DFT results

[r²SCAN] (110) Ga2Zn4Y surface (Cmmm), film thickness 11.6 Å: density of states within about 0.2 eV of the Fermi level = 0.332 states/eV per atom
[r²SCAN] Ta2ZrBa3O9 (P4/mmm), S replacing O (site 2 of 4), on 1 of 18 sublattice sites: substitution energy = 3.80 eV
[TASK] MgCaSb (I4/mmm), Sc replacing Ca, on 1 of 18 sublattice sites: density of states within about 0.4 eV of the Fermi level = 0.135 states/eV per atom
[r²SCAN] Pb5Se2Te3 (Fmmm): computed widest gap near the Fermi level = 0.753 eV, computed gap between filled and empty levels = 0.753 eV
[vdW-DF-C09] Au3In4 (I-43d), neutral In-on-Au antisite, 28-atom cell, Au-rich (remark: doubtful: it includes the strain energy of another functional's geometry): formation energy = 0.84 eV
[DD-r2SCANH] Al2ZnTe4 (P-42m), Ni replacing Al, on 1 of 8 sublattice sites (remark: doubtful: the moment doesn't fit the electron count, so bands are partly filled on this k-mesh): computed widest gap near the Fermi level = 0.915 eV, computed gap between filled and empty levels = 0.000 eV, net spin moment of the cell = 1.25 μB, largest spin moment on one atom = 1.236 μB
[HISS] Pt6RhCo2Sc3 (C2/m): density of states within about 0.4 eV of the Fermi level = 0.251 states/eV per atom, spin polarisation near the Fermi level = -46.32 %, largest spin moment on one atom = 2.523 μB
[rigid-ion Morse (force field)] (100) ZrLi2O3 surface (Cmmm), film thickness 6.3 Å: surface energy = 1.50 J/m²
[HSE] Cu4Ag2Ni (I4mm), neutral Cu-on-Ni antisite defect, 35-atom supercell, referenced to the pure elements (remark: doubtful: it includes the strain energy of another functional's geometry): formation energy = -0.24 eV
[r²SCAN] SnLaMg (P63/mmc): lattice constant a = 4.978 Å, lattice constant c = 7.793 Å
[r²SCAN] FeNa2Se2 (Ibam), Ga replacing Fe, on 1 of 6 sublattice sites (remark: not the ground state): net spin moment of the cell = 19 μB, largest spin moment on one atom = 3.377 μB
[HSE] TaHf2Si2, (100) film, ≈14-Å-thick layer with the outermost Hf substituted by Zr, indices in the ordered crystal's lattice basis: work function = 3.74 eV
[PET-OMAD-S (machine-learned potential)] VTiTa3C5 (I4mm), neutral missing C atom (next to 5 Ta and 1 Ti), 50-atom supercell, referenced to the pure elements: formation energy = 0.64 eV
[LDA] AlIn2PAs2 (I-4m2): computed smallest direct gap = 0.403 eV
[GGA-PBEsol] HgMnK2Cl6 (P-1) (remark: not the ground state; doubtful: the gap is so narrow that the bands may be inverted): hole mass (harmonic mean over directions) = 0.690 m_e
[HSE] Zn3P2O8 (P-1): computed band gap = 5.27 eV